intermetallic Mg4Sc5Ni (space group No. 123) was studied in PBEsol, where its formation energy per atom equals -0.12 eV per atom.
Within r2SCANh, RbNa2AgO2 (space group I4/mmm) is found to have a cell volume per atom of 17.9 Å^3/atom.
double perovskite Ba2LuRuO6 (starting from the Fm-3m structure) was studied in PBEsol+DMFT, where its theoretical E_gap equals 1.31 eV.
Within LDA, tantalum sulfide (TaS2) (space group No. 205) (remark: doubtful: it includes the strain energy of another functional's geometry) is found to have a total-energy difference E − E_P-6m2 of 421.3 meV atom⁻¹.
Mg4WTe3O16 (space group No. 5) was studied in HSE06, where its cell volume per atom equals 10.9 Å^3/atom.
Cu2HgSnSe2Te2 (space group No. 1) (ordered, space group P1, 50% unlike pairs) was studied in PET-OMAD-S (machine-learned potential), where its cell volume per atom equals 26.7 Å^3/atom.
Within LDA, C14H10B2Cl4O4 (space group No. 2) (remark: doubtful) is found to have an orientationally averaged effective hole mass (harmonic average) of 3.493 m₀.
Within PBEsol, Pb4Sn2STe5 (space group No. 156) (remark: without LO-TO splitting) is found to have a highest Γ-point phonon frequency of 181 1/cm.